Within LDA on r2SCAN+rVV10 geometries, a free-standing (100) film of 8 cation layers cut from anatase (I41/amd) TiO2 (at +2% biaxial strain, bare) (remark: not checked against measurements; these methods wrongly put other TiO2 phases below rutile) is found to have an energy relative to the bulk rutile (P42/mnm) phase without strain of 283.0 meV per cation and an energy of the equally strained crystal that it was cut from relative to the bulk rutile (P42/mnm) phase without strain of 8 meV per cation.